Relaxed structures from a DFT study of Ru on Au's site at the 1/2⟨110⟩ 60° dislocation in Au (Fm-3m)

They can include metastable forms and reference structures, such as a clean host or a free molecule. Learned potentials proposed many of the starting structures, and made any amorphous part.

The defect in the dipole's cell (Au629Ru), relaxed in PBEsol with the first 426 atoms held:
630
Lattice="43.9403 0 -0.7218 1.2405 28.2963 0.7132 0 0 8.6613" pbc="T T T"
Au 25.762 1.048 -0.359
Au 20.598 1.246 -0.286
Au 27.482 3.318 -0.309
Au 32.586 3.256 -0.284
Au 22.343 3.484 -0.265
Au 37.706 3.279 -0.156
Au 29.203 5.614 -0.243
Au 34.266 5.583 -0.192
Au 24.117 5.735 -0.234
Au 30.933 7.942 -0.177
Au 25.957 8.037 -0.189
Au 40.888 8.031 -0.162
Au 39.33 5.637 -0.109
Au 35.922 7.942 -0.146
Au 27.719 10.375 -0.126
Au 42.842 3.41 -0.025
Au 24.541 12.894 -0.036
Au 26.217 15.231 0.034
Au 21.354 15.452 0.074
Au 23.052 17.79 0.144
Au 24.841 20.127 0.2
Au 19.93 20.302 0.224
Au 3.418 10.666 0.269
Au 21.758 22.606 0.272
Au 23.527 24.86 0.304
Au 25.272 27.098 0.326
Au 1.867 8.208 0.388
Au 20.11 27.293 0.397
Au 0.494 5.775 0.713
Au 2.457 1.239 0.805
Au 4.097 3.591 0.917
Au 28.332 0.979 1.065
Au 23.183 1.144 1.118
Au 7.662 1.351 1.085
Au 30.035 3.273 1.136
Au 18.012 1.334 1.193
Au 12.848 1.4 1.218
Au 35.143 3.259 1.212
Au 24.919 3.391 1.15
Au 19.751 3.582 1.217
Au 31.735 5.588 1.218
Au 26.666 5.664 1.198
Au 21.545 5.822 1.233
Au 5.761 5.899 1.224
Au 43.357 8.107 1.224
Au 9.334 3.659 1.262
Au 14.542 3.7 1.284
Au 36.798 5.597 1.295
Au 16.305 5.97 1.303
Au 33.429 7.931 1.283
Au 28.44 7.978 1.257
Au 38.409 7.977 1.301
Au 23.492 8.119 1.263
Au 18.646 8.322 1.307
Au 30.175 10.324 1.317
Au 25.274 10.454 1.323
Au 43.805 1.14 1.448
Au 40.27 3.332 1.357
Au 41.872 5.698 1.374
Au 11.007 5.981 1.366
Au 9.122 8.33 1.445
Au 13.89 8.419 1.369
Au 20.42 10.669 1.357
Au 15.572 10.831 1.417
Au 26.977 12.796 1.392
Au 22.11 13.006 1.426
Au 10.721 10.801 1.496
Au 12.356 13.234 1.533
Au 17.24 13.196 1.471
Au 23.786 15.341 1.499
Au 18.917 15.545 1.533
Au 2.067 27.171 1.468
Au 5.866 10.718 1.619
Au 7.485 13.149 1.627
Au 9.132 15.587 1.625
Au 14.023 15.634 1.564
Au 20.619 17.889 1.6
Au 10.79 18.008 1.618
Au 15.715 18.008 1.606
Au 7.477 20.34 1.625
Au 12.456 20.394 1.639
Au 9.081 22.722 1.625
Au 5.604 24.982 1.56
Au 7.237 27.334 1.633
Au 4.296 8.295 1.67
Au 4.246 15.476 1.737
Au 5.88 17.917 1.686
Au 22.399 20.224 1.661
Au 17.445 20.357 1.665
Au 24.326 22.521 1.693
Au 14.144 22.739 1.703
Au 19.211 22.674 1.725
Au 26.117 24.762 1.71
Au 10.732 25.063 1.705
Au 0.971 10.565 1.813
Au 2.598 13.026 1.765
Au 20.953 24.951 1.775
Au 15.841 25.058 1.786
Au 22.688 27.201 1.808
Au 12.407 27.382 1.825
Au 17.54 27.356 1.858
Au 1.488 3.501 2.22
Au 3.093 5.848 2.314
Au 5.052 1.319 2.366
Au 25.762 1.048 2.528
Au 20.598 1.246 2.601
Au 10.262 1.38 2.627
Au 27.482 3.318 2.578
Au 32.586 3.256 2.603
Au 22.343 3.484 2.622
Au 6.723 3.623 2.591
Au 29.203 5.614 2.644
Au 15.429 1.388 2.66
Au 37.706 3.279 2.731
Au 11.938 3.695 2.737
Au 17.148 3.66 2.698
Au 34.266 5.583 2.695
Au 24.117 5.735 2.653
Au 18.942 5.908 2.709
Au 30.933 7.942 2.711
Au 35.922 7.942 2.741
Au 25.957 8.037 2.698
Au 40.888 8.031 2.725
Au 21.054 8.219 2.725
Au 39.33 5.637 2.779
Au 8.383 5.939 2.796
Au 13.651 5.997 2.784
Au 11.514 8.386 2.846
Au 16.263 8.397 2.781
Au 27.719 10.375 2.761
Au 22.843 10.556 2.78
Au 17.998 10.77 2.828
Au 42.842 3.41 2.863
Au 13.146 10.839 2.897
Au 24.541 12.894 2.851
Au 19.678 13.114 2.891
Au 14.798 13.238 2.943
Au 26.217 15.231 2.922
Au 6.713 8.3 2.967
Au 8.297 10.752 2.992
Au 9.92 13.196 3.019
Au 21.354 15.452 2.961
Au 11.576 15.624 3.033
Au 16.472 15.608 2.99
Au 23.052 17.79 3.031
Au 18.173 17.963 3.049
Au 6.548 22.679 3.028
Au 4.653 27.264 2.984
Au 5.044 13.1 3.134
Au 6.69 15.538 3.118
Au 8.333 17.971 3.086
Au 13.252 18.023 3.052
Au 24.841 20.127 3.087
Au 4.998 20.283 3.091
Au 19.93 20.302 3.111
Au 9.963 20.378 3.069
Au 14.952 20.387 3.098
Au 11.613 22.74 3.112
Au 8.168 25.039 3.072
Au 3.418 10.666 3.156
Au 21.758 22.606 3.159
Au 16.676 22.719 3.165
Au 23.527 24.86 3.191
Au 18.393 25.019 3.232
Au 13.289 25.069 3.204
Au 25.272 27.098 3.213
Au 9.827 27.364 3.191
Au 1.867 8.208 3.275
Au 20.11 27.293 3.284
Au 14.975 27.384 3.3
Au 0.494 5.775 3.6
Au 2.457 1.239 3.692
Au 4.097 3.591 3.804
Au 28.332 0.979 3.952
Au 23.183 1.144 4.005
Au 7.662 1.351 3.972
Au 30.035 3.273 4.023
Au 24.919 3.391 4.037
Au 18.012 1.334 4.08
Au 12.848 1.4 4.105
Au 35.143 3.259 4.099
Au 19.751 3.582 4.104
Au 9.334 3.659 4.149
Au 31.735 5.588 4.105
Au 26.666 5.664 4.085
Au 21.545 5.822 4.12
Au 5.761 5.899 4.111
Au 28.44 7.978 4.144
Au 43.357 8.107 4.111
Au 40.27 3.332 4.244
Au 14.542 3.7 4.171
Au 36.798 5.597 4.182
Au 16.305 5.97 4.191
Au 33.429 7.931 4.17
Au 38.409 7.977 4.188
Au 23.492 8.119 4.15
Au 18.646 8.322 4.194
Au 30.175 10.324 4.204
Au 25.274 10.454 4.21
Au 20.42 10.669 4.245
Au 43.805 1.14 4.335
Au 41.872 5.698 4.261
Au 11.007 5.981 4.253
Au 9.122 8.33 4.332
Au 13.89 8.419 4.257
Au 15.572 10.831 4.304
Au 26.977 12.796 4.279
Au 22.11 13.006 4.313
Au 10.721 10.801 4.383
Au 12.356 13.234 4.42
Au 17.24 13.196 4.358
Au 23.786 15.341 4.386
Au 18.917 15.545 4.42
Au 5.604 24.982 4.447
Au 2.067 27.171 4.355
Au 5.866 10.718 4.506
Au 7.485 13.149 4.514
Au 9.132 15.587 4.512
Au 14.023 15.634 4.451
Au 20.619 17.889 4.487
Au 10.79 18.008 4.505
Au 15.715 18.008 4.493
Au 22.399 20.224 4.548
Au 7.477 20.34 4.512
Au 12.456 20.394 4.526
Au 9.081 22.722 4.512
Au 7.237 27.334 4.52
Au 4.296 8.295 4.557
Au 4.246 15.476 4.624
Au 5.88 17.917 4.573
Au 17.445 20.357 4.552
Au 24.326 22.521 4.58
Au 14.144 22.739 4.59
Au 19.211 22.674 4.612
Au 26.117 24.762 4.597
Au 10.732 25.063 4.592
Au 0.971 10.565 4.7
Au 2.598 13.026 4.652
Au 20.953 24.951 4.662
Au 15.841 25.058 4.673
Au 22.688 27.201 4.695
Au 12.407 27.382 4.712
Au 17.54 27.356 4.746
Au 1.488 3.501 5.107
Au 3.093 5.848 5.201
Au 5.052 1.319 5.253
Au 25.762 1.048 5.415
Au 20.598 1.246 5.488
Au 10.262 1.38 5.514
Au 15.429 1.388 5.547
Au 27.482 3.318 5.465
Au 32.586 3.256 5.49
Au 22.343 3.484 5.51
Au 6.723 3.623 5.478
Au 29.203 5.614 5.531
Au 24.117 5.735 5.54
Au 37.706 3.279 5.618
Au 11.938 3.695 5.624
Au 17.148 3.66 5.586
Au 34.266 5.583 5.582
Au 18.942 5.908 5.596
Au 30.933 7.942 5.598
Au 35.922 7.942 5.628
Au 25.957 8.037 5.586
Au 40.888 8.031 5.612
Au 21.054 8.219 5.612
Au 27.719 10.375 5.648
Au 39.33 5.637 5.666
Au 8.383 5.94 5.683
Au 13.651 5.997 5.671
Au 11.514 8.386 5.733
Au 16.263 8.397 5.668
Au 22.843 10.556 5.667
Au 17.998 10.77 5.715
Au 24.541 12.894 5.738
Au 42.842 3.41 5.75
Au 13.145 10.839 5.784
Au 19.678 13.114 5.778
Au 14.798 13.238 5.83
Au 26.217 15.231 5.809
Au 21.354 15.452 5.848
Au 6.713 8.3 5.855
Au 8.297 10.752 5.879
Au 9.92 13.196 5.906
Au 11.576 15.624 5.92
Au 16.472 15.608 5.877
Au 23.052 17.79 5.918
Au 13.252 18.023 5.939
Au 18.173 17.963 5.936
Au 6.548 22.679 5.916
Au 4.653 27.264 5.871
Au 3.418 10.666 6.043
Au 5.044 13.1 6.021
Au 6.69 15.538 6.005
Au 8.333 17.971 5.973
Au 24.841 20.127 5.974
Au 4.998 20.283 5.978
Au 19.93 20.302 5.998
Au 9.963 20.378 5.956
Au 14.952 20.387 5.985
Au 21.758 22.606 6.046
Au 11.613 22.74 5.999
Au 8.168 25.039 5.959
Au 16.676 22.719 6.052
Au 23.527 24.86 6.078
Au 18.393 25.019 6.119
Au 13.289 25.069 6.091
Au 25.272 27.098 6.1
Au 9.827 27.364 6.078
Au 1.867 8.208 6.162
Au 20.11 27.293 6.171
Au 14.975 27.384 6.187
Au 0.494 5.775 6.487
Au 2.457 1.239 6.579
Au 4.097 3.591 6.692
Au 28.332 0.979 6.839
Au 23.183 1.144 6.893
Au 7.662 1.351 6.859
Au 30.035 3.273 6.91
Au 24.919 3.391 6.925
Au 18.012 1.334 6.968
Au 12.848 1.4 6.992
Au 35.143 3.259 6.987
Au 19.751 3.582 6.991
Au 9.334 3.659 7.037
Au 31.735 5.588 6.992
Au 26.666 5.664 6.973
Au 21.545 5.822 7.007
Au 5.761 5.899 6.998
Au 28.44 7.978 7.031
Au 23.492 8.119 7.038
Au 43.357 8.107 6.999
Au 40.27 3.332 7.131
Au 14.542 3.7 7.058
Au 36.798 5.597 7.069
Au 41.872 5.698 7.149
Au 11.007 5.981 7.14
Au 16.305 5.97 7.078
Au 33.429 7.931 7.057
Au 38.409 7.977 7.075
Au 18.646 8.322 7.081
Au 13.89 8.419 7.144
Au 30.175 10.324 7.091
Au 25.274 10.454 7.098
Au 20.42 10.669 7.131
Au 43.805 1.14 7.223
Au 9.122 8.33 7.219
Au 15.572 10.831 7.191
Au 26.977 12.796 7.167
Au 22.11 13.006 7.2
Au 17.24 13.196 7.245
Au 2.067 27.171 7.242
Au 10.721 10.801 7.27
Au 12.356 13.234 7.307
Au 23.786 15.341 7.274
Au 18.917 15.545 7.307
Au 14.023 15.634 7.338
Au 5.604 24.982 7.334
Au 4.296 8.295 7.444
Au 5.866 10.718 7.393
Au 7.485 13.149 7.402
Au 9.132 15.587 7.399
Au 20.619 17.889 7.374
Au 10.79 18.008 7.392
Au 15.715 18.008 7.38
Au 22.399 20.224 7.435
Au 7.477 20.34 7.399
Au 12.456 20.394 7.413
Au 17.445 20.357 7.439
Au 9.081 22.722 7.399
Au 7.237 27.334 7.407
Au 2.598 13.026 7.539
Au 4.246 15.476 7.511
Au 5.88 17.917 7.461
Au 24.326 22.521 7.468
Au 14.144 22.739 7.477
Au 19.211 22.674 7.499
Au 26.117 24.762 7.485
Au 20.953 24.951 7.549
Au 10.732 25.063 7.479
Au 0.971 10.565 7.586
Au 15.841 25.058 7.56
Au 22.688 27.201 7.582
Au 12.407 27.382 7.599
Au 17.54 27.356 7.633
Au 1.488 3.502 7.994
Au 5.052 1.319 8.14
Au 3.093 5.848 8.088
Au 10.262 1.38 8.401
Au 15.429 1.388 8.434
Au 6.723 3.623 8.365
Au 11.938 3.695 8.511
Au 17.148 3.66 8.472
Au 18.942 5.908 8.483
Au 21.054 8.219 8.499
Au 8.383 5.939 8.569
Au 13.651 5.997 8.558
Au 11.514 8.386 8.62
Au 16.263 8.397 8.555
Au 22.843 10.556 8.554
Au 17.998 10.77 8.602
Au 6.713 8.3 8.741
Au 13.146 10.839 8.671
Au 19.678 13.114 8.665
Au 14.798 13.238 8.717
Au 8.297 10.752 8.766
Au 9.92 13.196 8.793
Au 11.576 15.624 8.807
Au 16.472 15.608 8.764
Au 13.252 18.023 8.826
Au 18.173 17.963 8.823
Au 9.963 20.378 8.843
Au 6.548 22.679 8.802
Au 8.168 25.039 8.846
Au 4.653 27.264 8.757
Au 5.044 13.1 8.908
Au 6.69 15.538 8.892
Au 8.333 17.971 8.86
Au 4.998 20.283 8.865
Au 14.952 20.387 8.872
Au 11.613 22.74 8.886
Au 16.676 22.719 8.939
Au 18.393 25.019 9.006
Au 13.289 25.069 8.977
Au 9.827 27.364 8.965
Au 14.975 27.384 9.074
Au 30.9 0.942 -0.379
Au 36.045 0.953 -0.275
Au 42.462 10.467 -0.263
Au 44.092 12.924 -0.32
Au 37.557 10.351 -0.156
Au 39.2 12.785 -0.183
Au 40.846 15.215 -0.195
Au 42.473 17.648 -0.214
Au 41.217 1.048 -0.067
Au 32.638 10.305 -0.128
Au 29.422 12.728 -0.066
Au 34.318 12.703 -0.106
Au 35.974 15.139 -0.088
Au 37.588 17.605 -0.068
Au 39.156 20.019 -0.054
Au 31.097 15.095 -0.017
Au 32.752 17.489 0.029
Au 34.418 19.928 0.049
Au 27.899 17.574 0.098
Au 29.652 19.941 0.143
Au 32.218 22.332 0.131
Au 37.471 22.334 0.078
Au 26.924 22.434 0.216
Au 33.937 24.616 0.168
Au 28.72 24.677 0.225
Au 39.132 24.678 0.329
Au 30.444 26.944 0.26
Au 35.611 26.932 0.293
Au 1.798 15.389 0.369
Au 40.811 26.995 0.546
Au 42.768 22.467 0.59
Au 44.381 24.811 0.695
Au 33.468 0.938 1.094
Au 40.009 10.401 1.247
Au 41.644 12.839 1.199
Au 43.292 15.286 1.173
Au 38.633 0.981 1.28
Au 35.101 10.315 1.308
Au 36.76 12.74 1.305
Au 38.403 15.191 1.304
Au 40.017 17.607 1.317
Au 41.577 20.024 1.271
Au 31.87 12.695 1.361
Au 33.537 15.089 1.395
Au 35.168 17.51 1.441
Au 36.782 19.979 1.448
Au 28.654 15.143 1.455
Au 30.324 17.504 1.509
Au 32.036 19.908 1.545
Au 4.002 22.615 1.547
Au 25.478 17.679 1.569
Au 27.257 20.023 1.616
Au 34.837 22.335 1.554
Au 29.55 22.365 1.62
Au 31.326 24.629 1.633
Au 36.535 24.641 1.65
Au 2.526 20.206 1.709
Au 40.103 22.414 1.705
Au 33.026 26.921 1.699
Au 27.86 27.006 1.731
Au 0.979 17.747 1.848
Au 38.204 26.961 1.831
Au 41.767 24.726 1.99
Au 43.412 27.073 2.11
Au 30.9 0.943 2.508
Au 36.045 0.952 2.612
Au 42.461 10.469 2.624
Au 44.092 12.923 2.567
Au 44.015 20.102 2.553
Au 37.558 10.35 2.73
Au 39.199 12.791 2.704
Au 40.841 15.221 2.69
Au 42.465 17.652 2.67
Au 41.216 1.047 2.819
Au 32.638 10.304 2.759
Au 29.421 12.727 2.822
Au 34.318 12.699 2.783
Au 35.975 15.124 2.801
Au 37.589 17.578 2.835
Au 31.095 15.093 2.872
Au 32.745 17.485 2.918
Au 39.162 20.019 2.86
Au 1.431 22.537 2.924
Au 3.028 24.901 2.942
Au 27.901 17.575 2.985
Au 29.65 19.94 3.026
Au 34.41 19.922 2.956
Au 32.195 22.33 3.02
Au 37.473 22.365 2.996
Au 26.919 22.433 3.104
Au 33.933 24.627 3.064
Au 28.719 24.678 3.113
Au 30.444 26.944 3.149
Au 3.428 17.846 3.198
Au 39.139 24.683 3.213
Au 35.612 26.933 3.179
Au 1.799 15.388 3.256
Au 40.811 26.993 3.432
Au 42.765 22.466 3.477
Au 44.379 24.81 3.582
Au 33.468 0.937 3.982
Au 40.01 10.4 4.133
Au 41.644 12.842 4.085
Au 43.292 15.287 4.057
Au 38.633 0.981 4.168
Au 35.101 10.314 4.195
Au 31.871 12.695 4.249
Au 36.761 12.737 4.193
Au 38.401 15.191 4.204
Au 40.017 17.606 4.211
Au 41.576 20.024 4.163
Au 28.655 15.143 4.342
Au 33.537 15.09 4.284
Au 35.169 17.512 4.318
Au 30.325 17.506 4.398
Au 32.032 19.908 4.436
Au 36.771 19.989 4.396
Au 34.836 22.34 4.419
Au 4.002 22.615 4.432
Au 25.478 17.679 4.455
Au 27.258 20.023 4.505
Au 29.555 22.365 4.506
Au 31.33 24.627 4.523
Au 36.542 24.641 4.542
Au 2.528 20.205 4.598
Au 40.095 22.411 4.595
Au 33.028 26.918 4.589
Au 27.859 27.005 4.618
Au 0.976 17.747 4.732
Au 38.205 26.959 4.718
Au 41.764 24.722 4.878
Au 43.411 27.072 4.997
Au 30.9 0.942 5.394
Au 44.012 20.102 5.437
Au 36.045 0.952 5.498
Au 42.462 10.469 5.511
Au 44.092 12.924 5.454
Au 32.638 10.304 5.647
Au 37.557 10.35 5.617
Au 39.2 12.785 5.589
Au 40.846 15.216 5.577
Au 42.471 17.648 5.554
Au 41.219 1.049 5.707
Au 29.422 12.728 5.709
Au 34.318 12.701 5.671
Au 35.973 15.133 5.691
Au 37.585 17.604 5.74
Au 31.098 15.096 5.76
Au 32.754 17.492 5.806
Au 39.152 20.02 5.77
Au 1.438 22.537 5.811
Au 3.03 24.901 5.828
Au 27.9 17.574 5.872
Au 29.652 19.941 5.913
Au 34.412 19.941 5.862
Au 32.225 22.331 5.913
Au 37.468 22.334 5.909
Au 26.926 22.434 5.991
Au 33.941 24.613 5.962
Au 28.722 24.677 6
Au 30.445 26.943 6.035
Au 1.798 15.389 6.143
Au 3.426 17.846 6.085
Au 39.138 24.68 6.097
Au 35.61 26.931 6.064
Au 40.814 26.997 6.318
Au 42.778 22.469 6.36
Au 44.383 24.812 6.468
Au 33.469 0.938 6.869
Au 43.293 15.286 6.946
Au 40.01 10.401 7.02
Au 41.645 12.838 6.973
Au 41.584 20.021 7.045
Au 38.633 0.982 7.055
Au 35.101 10.315 7.082
Au 31.872 12.699 7.136
Au 36.761 12.74 7.081
Au 38.405 15.182 7.084
Au 40.037 17.591 7.092
Au 28.654 15.143 7.229
Au 33.545 15.107 7.17
Au 35.184 17.555 7.208
Au 30.324 17.505 7.284
Au 25.477 17.68 7.342
Au 32.026 19.909 7.324
Ru 36.774 19.957 7.252
Au 34.931 22.31 7.318
Au 4.004 22.615 7.321
Au 27.261 20.023 7.391
Au 29.561 22.364 7.394
Au 31.33 24.628 7.408
Au 36.546 24.654 7.428
Au 2.524 20.205 7.483
Au 40.14 22.425 7.488
Au 33.028 26.923 7.474
Au 27.859 27.005 7.505
Au 0.978 17.747 7.621
Au 38.211 26.962 7.606
Au 41.769 24.732 7.765
Au 43.412 27.073 7.884
Au 44.014 20.103 8.327
Au 1.435 22.538 8.699
Au 3.03 24.901 8.716
Au 3.427 17.846 8.972
